Calculated properties

r²SCAN predicts that BaGe6N8(310) (Imm2, #44) has a surface energy of 1.8 J/m2.
r²SCAN predicts that Y3GeN2(21-30) (P63/mmc, #194) has a surface energy of 1.3 J/m2.
r2SCAN+U predicts that trirutile-type nickel(II) antimonate(100) has a surface energy of 1.5 J/m2.
r²SCAN predicts that the (312) surface of V6CoNi (Pm-3) (no spin) has a surface energy of 3.1 J/m2.
r²SCAN predicts that BeGeP2(213) (I-42d, #122) (remark: may be polar) has a surface energy of 1.3 J/m2.
r²SCAN predicts that GdFeO3-type monostrontium ruthenate(210) has a surface energy of 1.5 J/m2.
r²SCAN gives MnPd12Bi3(110) (Im-3m, #229) a surface energy of 1.2 J/m2.
r²SCAN predicts that the (01-1) surface of Na6GaNb3Si6O24 (P1) has a surface energy of 1.0 J/m2.